First-principles data

Task: estimate the r2SCAN meta-GGA result for Zr2BiAs (R-3m).
Answer: electrons per atom (filled shells, Zr 4d) 3.1, band centre from the Fermi level (filled shells, Zr 4d) -2.62 eV, electrons per atom (filled shells, Bi 6s) 1.6, band centre from the Fermi level (filled shells, Bi 6s) -11.26 eV, electrons per atom (filled shells, Bi 6p) 3.7 and band centre from the Fermi level (filled shells, Bi 6p) -2.81 eV

Q: What does r2SCAN meta-GGA give for BaMg2Au (Cmcm)?
A: The electrons per atom (filled shells, Ba 5p) is 6.0, the band centre from the Fermi level (filled shells, Ba 5p) is -14.12 eV, the electrons per atom (filled shells, Au 5d) is 9.8 and the band centre from the Fermi level (filled shells, Au 5d) is -4.95 eV.

Task: estimate the r2SCAN meta-GGA result for La3Pd2CuIn3 (P-62m).
Answer: electrons per atom (filled shells, La 5d) 2.1, band centre from the Fermi level (filled shells, La 5d) -2.16 eV, electrons per atom (filled shells, La 4f) 0.2, band centre from the Fermi level (filled shells, La 4f) -1.63 eV, electrons per atom (filled shells, Pd 4d) 9.2 and band centre from the Fermi level (filled shells, Pd 4d) -3.24 eV

Q: What does r2SCAN+rVV10 give for BaRhPdBi2 (P2_1/m)?
A: The electrons per atom (filled shells, Bi 6s) is 1.7, the band centre from the Fermi level (filled shells, Bi 6s) is -11.16 eV, the electrons per atom (filled shells, Bi 6p) is 3.6 and the band centre from the Fermi level (filled shells, Bi 6p) is -3.00 eV.

Q: What does r2SCAN meta-GGA give for La2Ir4SnSb3 (P-4m2)?
A: The electrons per atom (filled shells, La 5d) is 2.2, the band centre from the Fermi level (filled shells, La 5d) is -2.65 eV, the electrons per atom (filled shells, La 4f) is 0.2, the band centre from the Fermi level (filled shells, La 4f) is -1.91 eV, the electrons per atom (filled shells, Ir 5d) is 8.2 and the band centre from the Fermi level (filled shells, Ir 5d) is -2.97 eV.

Task: estimate the r2SCAN meta-GGA result for Rh2InP (Pmmn).
Answer: electrons per atom (filled shells, P 3p) 3.2 and band centre from the Fermi level (filled shells, P 3p) -5.73 eV

Q: What does r2SCAN+rVV10 give for C7H6BrNO (P2_1/c)?
A: The electrons per atom (filled shells, C 2p) is 2.8, the band centre from the valence band top (filled shells, C 2p) is -4.76 eV, the electrons per atom (filled shells, H 1s) is 0.7, the band centre from the valence band top (filled shells, H 1s) is -5.97 eV, the electrons per atom (filled shells, O 2p) is 4.5 and the band centre from the valence band top (filled shells, O 2p) is -4.57 eV.

Task: estimate the r2SCAN+rVV10 result for C6H6N9Na3O3 (P-62c).
Answer: electrons per atom (filled shells, H 1s) 0.4 and band centre from the valence band top (filled shells, H 1s) -7.08 eV